crystal & case & functional & remark & energy change on moving the solute from a substitutional site in bulk RhAl to the segregation site [eV] \\
\hline
substitutional Ag at the Rh site of the Σ5 (310)[001] symmetric tilt grain boundary in CsCl-type RhAl & substituting for Rh 2.1 Å from the boundary plane, one solute atom per 0.84 nm² & r2SCAN meta-GGA & not checked against measurements & -0.77 \\